Calculated properties

Compound	Symmetry	Case	Method	Mean relative phonon linewidth at 300 K (BTE, r2SCAN+U) [%]	Proportion of κ_lat due to intermode phonon tunnelling at 300 K (Boltzmann transport, r²SCAN+U) [%]
tetragonal Mo1 O4 Pb2	P-421c	temperature: 300	Boltzmann equation in r2SCAN+U	3.70	24.22
rhombohedral Hf1 O3 V1	R3c	temperature: 300	Boltzmann equation in r2SCAN+U	1.20	1.00
spinel Ni2GeO4	-	temperature: 300	Boltzmann equation in r2SCAN+U+rVV10	0.87	1.44
3R-CuAlO2	-	temperature: 300	Boltzmann equation in r2SCAN+U	1.82	0.29
tetragonal Ge2 O6 V1	P42/mnm	temperature: 300	Boltzmann equation in r2SCAN+U	1.08	2.48
monoclinic Cs5 Ni1 O4	P21/c	temperature: 300	Boltzmann equation in r2SCAN+U	7.63	59.14
tetragonal Ag4 Mn3 O8	P41212	temperature: 300	Boltzmann equation in r2SCAN+U	3.96	60.52
O3-LiCrO2	-	temperature: 300, grain: 20	Boltzmann equation in r2SCAN+U	1.85	1.18